DFT results

- the reaction Al(CH3)3Cl* + MoOCl2* → Al(CH3)2Cl* + MoO(CH3)Cl2* on Mo(110): harmonic transition-state theory on RPBE//rev-vdW-DF2 (remark: a bond is so stretched that an adsorbate may be little more than its pieces; close to its periodic image, so may depend on the cell's size; a lower path, on which other bonds change too, may exist; only an estimate, as no saddle converged) log10 of the backward rate constant in s⁻¹ (300 °C, per site at unit coverages) -0.7
- O₃* → O₂* + O* on acac-precovered Rh(111) (1.9 acac/nm²), 1.57 nm² cell, acac: acetylacetonate: harmonic transition-state theory on rev-vdW-DF2 (remark: this method missed its lab check on clean surfaces' barriers; the layer rearranges into a higher form than its reference, and a lower one may exist; no saddle, as the path falls straight to the products; may be too fast, as any rise to the separated fragments isn't counted; a reactant or product has no intact minimum) log10 of the backward rate constant in s⁻¹ (300 °C, per site at unit coverages) -7.7
- CH₂OH(ads) → CH₂(ads) + OH(ads) on hexagonal MoSi₂(101̄1) (Si termination): harmonic transition-state theory on r²SCAN+rVV10//rev-vdW-DF2 (remark: the same calculation in rev-vdW-DF2 missed its lab check on barriers) log10 of the backward rate constant in s⁻¹ (300 °C, per site at unit coverages) -8.9
- surface reaction SiF₃I(ads) → SiF₂I(ads) + F(ads) on C49-TiSi₂(021) with Si termination (lattice parameters a < c < b): harmonic transition-state theory on rev-vdW-DF2 (remark: this method missed its lab check on barriers; a pose with a barely broken bond is lower; the path may rise further; only an estimate, as no saddle converged) log10 of the backward rate constant in s⁻¹ (300 °C, per site at unit coverages) 4.8